Within r2SCAN+D3(BJ), C₂₀H₈N₂S₄ (No. 4) (remark: doubtful: it relaxed to a cell whose proportions differ from the given one's by over 8%) is found to have a reciprocal of the direction-averaged inverse hole effective mass of 7.804 m0.

Within TASK, YVS₄ (No. 88) is found to have a reciprocal of the direction-averaged inverse hole effective mass of 1.618 m0.

Within PBEsol, Ag₂TiWO₆ (No. 146) is found to have a reciprocal of the direction-averaged inverse hole effective mass of 1.858 m0.

Li₂CsICl₂ (No. 121) was studied in HSE06 (remark: doubtful), where its reciprocal of the direction-averaged inverse hole effective mass equals 3.778 m0.

Sc₃InGaN₅ (No. 44) ((001) plane strained biaxially by -4.5%) was studied in mBJ, where its reciprocal of the direction-averaged inverse hole effective mass equals 0.533 m0.

Na2AgTlF6 (R3) (at 7.5 GPa) was studied in r²SCAN (remark: doubtful), where its reciprocal of the direction-averaged inverse hole effective mass equals 8.307 m0.

SrB₂O₃F₂ (No. 157) was studied in LDA, where its reciprocal of the direction-averaged inverse hole effective mass equals 1.742 m0, its Hill-averaged shear modulus G_H equals 77.88 GPa, its VRH Young's modulus equals 189.5 GPa, its elastic stiffness coefficient c11 equals 300.0 GPa and its elastic stiffness coefficient c12 equals 82.45 GPa.

Within revTPSS, Cd₂InSbO₆ (No. 146) is found to have a reciprocal of the direction-averaged inverse hole effective mass of 2.267 m0.